DFT results

Q: What does DFT (PBEsol) give for Pt substituting for Au (next to 2 Al, 7 Au and 1 Sr) in SrAu10Al2 (P-1) (1 in 20)?
A: The substitution energy is -0.19 eV.

Task: estimate the MS-PBEl result for the (101) surface plane of MgAu5Cu4 (P4/mmm) (12.4-Å-thick slab) (remark: doubtful: it includes the strain energy of another functional's geometry).
Answer: surface energy 1.31 J/m2

Q: What does r2SCAN meta-GGA give for Co4PtNi15 (P4/mmm)?
A: The lattice constant a is 3.561 Å and the lattice constant c is 17.16 Å.

Task: estimate the PET-MAD-S 1.6 (machine-learned potential) result for Y6SbTe3S2 (C2/m) (remark: without LO-TO splitting).
Answer: highest zone-center phonon frequency 272 cm-1

Task: estimate the DFT (PBEsol) result for the (010) surface of Sr3SiCl2 (Immm) (13.2 Å film).
Answer: ionization energy 1.80 eV

Task: estimate the r2SCAN+SOC result for a neutral Zn monovacancy (site 1 of 4) in Mg3RuZn8 (P3m1) (vs. pure elements, 36 atoms/cell).
Answer: formation energy 0.92 eV

Task: estimate the BEEF-vdW result for the (100) surface plane of BaZn2Si2 (I4/mmm) (4.4-Å-thick slab).
Answer: calculated band gap 0.00 eV

Task: estimate the r2SCAN meta-GGA result for the (100) surface plane of LaCoN3 (P-1) (16.2-Å-thick slab).
Answer: electron affinity 2.27 eV

Task: estimate the SevenNet-l3i5 (machine-learned potential) result for the (010) surface plane of Ba3Zn2P4 (C2/m) (6.5-Å-thick slab).
Answer: surface energy 0.49 J/m2

Q: What does r2SCAN+SOC give for a neutral Mo-on-Hf antisite defect (8-fold site) in Hf4MoPd3 (P4/mmm) (vs. pure elements, 32 atoms/cell) (remark: doubtful: it includes the strain energy of another functional's geometry)?
A: The formation energy is 1.67 eV.

Q: What does DFT-LDA give for the (101) surface plane of V2Co2Zn (P4/mbm) (9.9-Å-thick slab) (remark: doubtful: it includes the strain energy of another functional's geometry)?
A: The surface energy is 3.25 J/m2.

Q: What does HSE06 hybrid DFT give for a substitutional As impurity at the S site (next to 3 Cd and 1 Mg) in MgCdSSe (Pm) (1 of 8 replaced) (remark: doubtful: it includes the strain energy of another functional's geometry)?
A: The substitution energy is 3.06 eV.

Task: estimate the HSE06 hybrid DFT result for a neutral O vacancy in Ba2TiMoO6 (I4/mmm) (30-atom cell, from the pure elements) (remark: doubtful: it includes the strain energy of another functional's geometry).
Answer: formation energy 5.91 eV

Task: estimate the PET-OMAD-S (machine-learned potential) result for the (11-20) surface plane of CaZrP2 (R3m) (7.6-Å-thick slab).
Answer: surface energy 1.09 J/m2

Task: estimate the MS-PBEl result for a neutral Cu-on-W antisite (14-fold site) in W2RuCuAl4 (Pmm2) (32-atom cell).
Answer: density of states within about 0.4 eV of the Fermi level 0.444 states/eV per atom

Task: estimate the DFT-LDA result for NbCo4Ag (F-43m).
Answer: bulk modulus 244 GPa